Simulation summary

clean Cu(111), ordered monolayer of the alcohol C12H26O (R-OH → RO* + ½ H2, R = dodecyl), molecules packed at 3.64 per nm², 1 to a cell by rev-vdW-DF2 (remark: this kind of calculation missed its lab check) => ML thickness (top atom of uncoated substrate to top atom of film, leaving out H) 11.8 Å